Calculated properties

Calculations on the band of the torsion of OH bonded to Si (one mode per cell) at the reacting site after the step O-Ru(C5H5)* + H2O → O-Ru(OH)* + CpH (earlier: RuCp2 binds at O-H and loses Cp as CpH) on α-cristobalite SiO2(101) surface with 4.9 single silanol groups per nm² (cell covering 1.6 square nanometres) with r2SCAN+rVV10 (remark: such values missed their lab check in r2SCAN+rVV10; the product may have lower forms) yield a harmonic wavenumber of 787 cm-1 and a harmonic wavenumber with D in place of H of 560 cm-1.